Ca4N2HI in R-3m
functional: optB88-vdW
hole mass (harmonic mean over directions): 0.639 m_e

KLaTe2 in R3m
functional: DFT-PBEsol
hole mass (harmonic mean over directions): 0.567 m_e
shear modulus (Hill average): 13.77 GPa
Young's modulus (Hill average): 35.16 GPa
elastic constant C11: 47.54 GPa
elastic constant C12: 18.19 GPa

Sc2In2YN5 in C2/m
functional: DFT-PBEsol
hole mass (harmonic mean over directions): 0.643 m_e
shear modulus (Hill average): 109.0 GPa
Young's modulus (Hill average): 273.3 GPa
Poisson's ratio (Hill average): 0.254
longitudinal speed of sound in a polycrystal: 7.166 km/s

AgZn2BO4 in I-42m
functional: DFT-r2SCAN
hole mass (harmonic mean over directions): 1.443 m_e

Cs2ZnCl4 in I4/mmm
functional: PBEsol+D3
remark: doubtful
hole mass (harmonic mean over directions): 1.524 m_e

BeMgSe2 in I-42d
functional: DFT-PBEsol
hole mass (harmonic mean over directions): 0.472 m_e
shear modulus (Hill average): 26.93 GPa
Young's modulus (Hill average): 70.47 GPa
elastic constant C11: 93.54 GPa
elastic constant C12: 48.01 GPa

KNa2LaI6 in R3
functional: DFT-PBEsol
remark: doubtful
hole mass (harmonic mean over directions): 1.131 m_e

LuNbO4 in Cmcm
functional: DFT-PBEsol
remark: doubtful
hole mass (harmonic mean over directions): 2.087 m_e